First-principles data

1. Al2BPAs2 [P3m1], Cd substituting for Al (next to 3 As and 1 P), 1 in 8: MS2 calculated largest gap near E_F 0.502 eV, calculated HOMO-LUMO energy gap ΔE_HL 0.000 eV
2. trigonal ordered ZrSb0.5As0.25P0.25 [P-3m1, no. 164]: PBEsol volume 21.1 Å³/atom
3. orthorhombic ZnCu6Pt5 [Immm, no. 71]: r2SCAN+D3(BJ)+SOC (remark: doubtful: it includes the strain energy of another functional's geometry) heat of formation -0.20 eV atom⁻¹
4. CrMoAs2 [Pmc21], (110) surface, 11.6 Å film: r²SCAN (remark: doubtful) density of states within about 0.2 eV of the Fermi energy 0.553 states/eV per atom, spin polarization near the Fermi level 35.04 %, largest atomic spin magnetic moment 2.690 Bohr magnetons
5. rhombohedral GaNiPdBa [R3m, no. 160]: PBEsol c13 30.28 GPa, c33 91.45 GPa, c44 12.57 GPa, Poisson's ratio from the Hill-averaged bulk and shear moduli 0.332, polycrystalline longitudinal sound velocity 3.585 km/s, polycrystalline transverse sound velocity 1.798 km/s
6. orthorhombic SnAuPd5Cu [Amm2, no. 38]: PBEsol heat of formation -0.29 eV atom⁻¹
7. monoclinic ordered Zr0.5Ti0.5Te2 [C2/m, no. 12]: r2SCAN+D3(BJ) average interlayer spacing 6.643 angstrom
8. rhombohedral TlKCl2 [R3m, no. 160]: PBEsol (remark: doubtful) hole effective mass (harmonic mean over directions) 2.119 m_0